First-principles data

Within DFT (PBEsol), La-site Pr (PrLa) in pyrochlore Sn2La2O7 (1 out of 8) is found to have a unit-cell parameter a of 10.68 Å, a mean distance between the dopant and its 8 nearest neighbours of 2.507 Å and a per-atom volume change ΔV/V0 of -0.402 %.
SnTi4N2O in Amm2 was studied in HSEsol, where its cell volume per atom equals 11.6 A^3/atom.